Calculated properties

Th5Rh2 [C2/c] / r2SCAN meta-GGA / bulk modulus B_0 69 GPa
CuAl₂AsSe₂ [I-4m2, No. 119] / r2SCAN+rVV10 / net magnetization 0.0 μ_B/atom
HfRh [Pm-3m] / r2SCAN meta-GGA / bulk modulus B_0 190 GPa
Sc2Ge2O7 [Fd-3m] / HSE06 with spin-orbit coupling where it matters, over all directions / effective mass of electrons 1.97 m_0
TlCaBr₃ [Pnma, No. 62] / r2SCAN+rVV10 / net magnetization 0.0 μ_B/atom
Sc3TiO6 [R-3] / r2SCAN+rVV10 / enthalpy of formation -3.7 eV per atom
BaHf₄N₆ [Cmcm, No. 63] / HSE06 hybrid DFT / theoretical E_gap 1.3 eV
Hg(C5H3N6)2·2H2O [P21/c] / G0W0 with the Bethe-Salpeter equation (from r2SCAN) / lowest direct exciton energy (G0W0+BSE) 3.41 eV / theoretical exciton binding energy included in the optical gap 2.19 eV
1T-TiTe2 [P-3m1] / r2SCAN+D4 / shear elastic modulus 18 GPa / E-modulus 45 GPa
Be2SnSiAs4 [I-4], Cr on Si's site / the study of a defect (r2SCAN, along one configuration coordinate) / FWHM of the defect emission band at room temperature 0.23 eV / Huang–Rhys parameter S of the defect center 6.4
La₂O₂Te [I4/mmm, No. 139] / G₀W₀@r2SCAN, before the exciton / theoretical fundamental gap from G0W0 without electron–hole interaction 3.33 eV
YInSe₃ [R3m, No. 160] / r2SCAN+D4 / net magnetization 0.0 μ_B/atom